Calculated properties

Calculations on a C atom (in a molecule with no bond to the surface; bonded to 2 H, N and C; one of 4 alike) of intact adsorbed SiH2(NEt2)2 on (101)-oriented α-cristobalite SiO₂ with a single-silanol surface concentration of 4.9 × 10¹⁴ cm⁻² (at a coverage of 0.61/nm²) with PBEsol ΔSCF on r2SCAN+rVV10 geometries (remark: not checked against measurements) yield a core-level C 1s binding-energy shift (relative to C bonded to 2 H, N and C in gaseous SiH2(NEt2)2) of 0.43 eV. With LDA, we obtain for the polar Pca2₁ phase of HfO₂ with 12.5 cat.% Gd and compensating vacancies on 3.12% of O sites (Hf₂₈Gd₄O₆₂ SQS (one configuration), (001) film, in-plane strain 0% biaxial, single domain, long axis labelled 1, polarization axis labelled 3 with its sense taken from the fluorite parent) (remark: not checked against measurements) a C11 of 360 GPa, a C22 of 388 GPa, a C33 of 389 GPa, a C23 of 140 GPa, a C13 of 132 GPa and a C12 of 159 GPa. With LAK on r2SCAN geometries, we obtain for a hydroxyl's O at an O vacancy holding two H (charge +2) in amorphous InGaZnO4 of low density (4.75 g/cm³) (remark: such values missed their lab check; a learned potential made the glass; some sites include a lasting rearrangement of the glass) an average absolute ¹⁷O quadrupole coupling constant C_Q for 8 sites of 6.60 MHz, a min abs(C_Q) of ¹⁷O over 8 sites of 3.94 MHz, an unsigned ¹⁷O QCC (C_Q), max. over 8 sites of 7.86 MHz and a spread (1 s.d.) in the absolute value of the nuclear quadrupole coupling constant C_Q of ¹⁷O among 8 sites of 1.27 MHz. Calculations on a substrate-free layer, 1.9 nm thick, parallel to the (100) plane of ruthenium silicide (RuSi) in Pm3̄m, cubic (13 atomic planes thick, silicon outermost on each side) with PBEsol on rescaled r2SCAN geometries yield a N(EF) of 0.405 states/(eV atom).